Computed values

wurtzite beryllium oxide, substitutional B impurity at the Be site adjacent to H at an interstitial site, q = 0, point group Cs / RPBE at r2SCAN's lattice / bond length H-B (at the defect) 1.154 Å
c-boron nitride, vacant N site adjacent to H at an interstitial site, charge state +2, C_3v symmetry / RPBE at r2SCAN's lattice (remark: the H fills the vacancy) / bond length H-B (at the defect, 96-site cell, one k-point) 1.469 Å